GeSi3C3Sn (Pmm2) ([100] axis strained uniaxially by +1.5%) was studied in PBE, where its lattice constant a equals 3.185 Å, its lattice constant b equals 7.368 Å, its lattice constant c equals 4.746 Å, its density equals 4.646 g/cm³, its mean distance to the nearest neighbour equals 2.032 Å and its shortest distance from Si to its first shell of neighbours equals 1.903 Å.
HfSnO4 (Cmmm) ([100] axis strained uniaxially by -1.2%) was studied in PBEsol, where its lattice constant a equals 6.692 Å, its lattice constant b equals 6.818 Å, its lattice constant c equals 3.210 Å, its density equals 8.188 g/cm³, its mean distance to the nearest neighbour equals 2.061 Å and its shortest distance from O to its first shell of neighbours equals 2.049 Å.